According to SevenNet-l3i5 (machine-learned potential), Mg2LiCd3Cu2 (#21) has an average volume per atom of 18 Å^3/atom. At the r2SCAN level, Cs2PbZn2S4 (#12) (+1.6% biaxial strain in the (001) plane) shows an a-axis length of 16.21 Å, a b-axis length of 4.163 Å, a lattice parameter c of 8.099 Å, a mass density of 4.743 g/cm³, an average distance from each atom to its closest neighbor of 2.667 Å and a minimum first-shell distance around Pb of 2.961 Å.